Compound	Symmetry	System	Theory	Remark	Computed band gap [eV]	experiment
Li8Ca3MgF16	P4/nmm	-	r²SCAN	-	7.04	-
tetragonal ZrOS	-	-	G0W0 with spin-orbit coupling	-	1.81	-
CePt5Si	P4/mmm	-	r²SCAN	-	0.00	-
WO(SeO3)2	P1	-	r²SCAN+rVV10	-	2.42	-
Li2Tl2SiO4	I-42m	-	HSE	-	3.54	-
AgAu3O6	Pc	-	HSE	-	1.85	-
HgW2S4	P-6m2	-	HSE	-	1.69	-
CaThNb2O8	C2	-	HSE	-	5.32	-
CaYN2H	R3m	-	r²SCAN+rVV10	-	1.45	-
K2SrCdSb2	Pmc21	-	r²SCAN+rVV10	-	0.71	-
Te3Cl2	C2221	-	HSE	-	0.81	Te3Cl2 (phase not stated): band gap = 1.52 eV (single crystal, 300 K, direct, optical absorption)
Na2LiBiO4	P2/m	-	GGA-PBEsol	-	0.99	-
Sc2TiN3	P-3m1	-	GGA-PBEsol	-	0.00	-
B4N4H3F3	R3	-	r²SCAN+rVV10	-	5.29	-
KP8	P2/c	-	HSE06 with spin-orbit coupling	-	2.20	-
Ho2ZnTiO6	P21/c	-	HSE	4f levels left out	4.81	-
InGaCl6	P312	-	HSE	-	5.07	-
Sc2Cr3O12	Ia-3d	start: r²SCAN	GW (G0W0 from r²SCAN)	-	4.32	-
Cs2SnICl3	Cmc21	-	DD-r²SCANH with spin-orbit coupling	-	3.20	-
KNaO	P4/nmm	-	HSE	-	3.84	-
TiNb2Ge	P42/mmc	-	r²SCAN	-	0.00	-
KGaI2Br2	Cc	-	evGW0	-	6.00	-
fluorite-type HgF2	-	start: r²SCAN	GW (G0W0 from r²SCAN)	-	3.64	-
Ra2BaI3F3	P4/nmm	-	HSE	-	5.19	-
YOBr	R-3m	-	HSE	-	4.88	-
Rh2TiGa	Fm-3m	-	r²SCANh	-	0.00	-
TlFeS2	I-4m2	-	HSE	-	1.66	-
K2NbO3(OH)	Cm	-	DD-r²SCANH with spin-orbit coupling	-	4.36	-
Pd3Sc2Te3	Imm2	-	r²SCAN+rVV10	-	0.41	-
Rb2At6IBr	P1	-	HSE	-	2.07	-
matlockite-type CaHBr	-	-	HSE	-	5.37	-
claudetite II (As2O3)	P21/c	-	r²SCAN	-	4.35	band gap = 4.0 eV (monoclinic)